(101) tetragonal CaSrF₄ surface (space group P4/mmm), 9.7 Å thick film | PBE+D3(BJ) | electron affinity 1.24 eV